Simulation summary

Compound  Space group  Theory  Calculated absorption onset energy minus bandgap [eV]  Threshold energy for direct absorption of 10 per micrometer [eV]  Direct absorption coefficient at 589 nm [per μm]  Maximum theoretical PV efficiency for a 0.5-micrometer-thick absorber (direct absorption only) [%]
Sc6CrO12  R-3  r2SCAN shifted to the HSE06 gap  0.06  2.06  14  22.3